1. TmCoNi₃B₄ in No. 5, spin-paired calculation: GGA-PBE formation energy per atom -0.5 eV atom⁻¹
2. LiCo3S4 in I-42m: r²SCAN average volume per atom 18 A^3/atom